transition-state theory on rev-vdW-DF2//r²SCAN+rVV10 run on amorphous HfO2 with 6.7 OH per 100 Å² of surface, reaction [C2H3O2]* + HfCp(OMe)3 → OMe* + [C2H3O2]Hf(C5H5)(OMe)2* (HfCp(OMe)3 = (cyclopentadienyl)trimethoxohafnium) at a full inhibitor layer of acetic acid (bound by AcOH + OH* → C2H3O2* + H2O; 6.7 per nm²), less one molecule per cell,, in-plane cell area 1.19 nm², pressure of the gas 10 Pa (remark: not checked against measurements; a higher saddle may lie on the way; an unconfirmed saddle; one patch of a glass that a learned potential made; with estimated vibrations) finished: log₁₀ of the net reaction rate per surface site (s⁻¹) at 150 °C, side reactions ignored = -15.4, log₁₀ of the net reaction rate per surface site (s⁻¹) at 250 °C, side reactions ignored = -13.9, log₁₀ of the net reaction rate per surface site (s⁻¹) at 350 °C, side reactions ignored = -12.9